| Crystal | Space group | System | Theory | Result |
|---|---|---|---|---|
| tetragonal AlB2N3 | I-4m2 | +0.5% biaxial strain in the (001) plane | RS-DDH | calculated minimum direct band gap 5.399 eV |
| trigonal Ba3P2O2Se6 | P-3m1 | -0.75% biaxial strain in the (0001) plane | DD-RSH-CAM+SOC | calculated minimum direct band gap 2.550 eV |
| monoclinic Ca2Zn2SeTe3 | Cm | - | HSE | calculated minimum direct band gap 1.865 eV; hole effective mass (harmonic mean over directions) 0.656 m0 |
| rhombohedral Ca2AsPS6 | R3 | +0.5% biaxial strain in the (0001) plane | rev-vdW-DF2 | calculated minimum direct band gap 2.488 eV |